DFT results

formula; space group; case; theory; remark; result; observed
Ga2AlAs3; P3m1; neutral Li in an interstitial position (Li_i), 36-atom host supercell, chemical potentials taken from the elemental phases; PET-MAD-S 1.6 (machine-learned potential); -; formation energy -0.46 eV; -
Ga3Al2AsSb4; Imm2; -; SevenNet-0 (machine-learned potential); -; "shear modulus (Hill average) 18.47 GPa; Young's modulus (Hill average) 49.02 GPa"; -
bcc Fe; -; substitutional Co (Co_Fe), sublattice concentration 1/32; r²SCAN; doubtful: it includes the strain energy of another functional's geometry; substitution energy -0.61 eV; -
RuCo3Ni2; P3m1; -; PET-OMat-S (machine-learned potential); -; formation energy 0.09 eV per atom; -
PtCuAsS2; Cmc2_1; neutral S vacancy (V_S) (next to 2 Cu and 2 Pt), 30-atom host supercell, chemical potentials taken from the elemental phases; PET-OMat-S (machine-learned potential); -; formation energy 1.72 eV; -
WTaSeTe3; P3m1; substitutional In impurity at the W site (In_W), sublattice concentration 1/4; r2SCAN+rVV10; doubtful: it includes the strain energy of another functional's geometry; substitution energy 2.05 eV; -
α-SnO; P4/nmm; free-standing 2D crystal, 2 layers thick; r2SCAN+rVV10; -; electron affinity 3.56 eV; SnO (P4/nmm): electron affinity = 3.8 eV (printed film about 4 nm thick, UPS)
Li4SiO4; Cmcm; -; MACE-MPA-0 (machine-learned potential); -; "shear modulus (Hill average) 53.91 GPa; Young's modulus (Hill average) 134.4 GPa; highest zone-centre vibration of the computed cell 870.9 cm⁻¹; Poisson's ratio (Hill average) 0.247; longitudinal speed of sound in a polycrystal 8.286 km/s; transverse speed of sound in a polycrystal 4.805 km/s"; Li4SiO4 (P21/m): Young's modulus = 138 GPa (ceramic), Poisson's ratio = 0.24 (polycrystal, 293 K, 10% porosity)
SnSb2S2Te2(10-11) surface; R-3m; 3.5 Å slab; LDA; doubtful: it includes the strain energy of another functional's geometry; surface energy 0.52 J/m²; -
CaNiH3; Pm-3m; -; revPBE; -; density of states within about 0.4 eV of the Fermi level 0.177 states/eV per atom; -
wurtzite CdS(11-20) surface; P6_3mc; 4.1 Å slab; HSE06@PBE; -; theoretical band gap 3.28 eV; bulk CdS (P63mc): band gap = 2.4 eV (295 K)
TiPtSi2(010) surface; Pmn2_1; 11.2 Å slab; WC; doubtful: it includes the strain energy of another functional's geometry; surface energy 1.71 J/m²; -
HfZrSnSe6; P312; -; PBE+D3(BJ); doubtful; "shear modulus (Hill average) 18.51 GPa; Young's modulus (Hill average) 46.57 GPa; elastic constant C11 96.18 GPa; elastic constant C12 28.13 GPa; elastic constant C13 14.01 GPa; elastic constant C33 31.41 GPa"; -
Mg2HgZnO4; Amm2; neutral antisite Zn on the Hg sublattice (Zn_Hg), 32-atom host supercell, chemical potentials taken from the elemental phases; r2SCAN+rVV10; doubtful: it includes the strain energy of another functional's geometry; formation energy -2.82 eV; -
InGa2Al3P3As3; Cm; -; PBEsol+D3(BJ); -; hole mass (harmonic mean over directions) 0.216 m_e; -
TiPb2S6; P-3m1; substitutional In impurity at the Pb site (In_Pb), sublattice concentration 1/8; r²SCAN; doubtful: it includes the strain energy of another functional's geometry; substitution energy -0.45 eV; -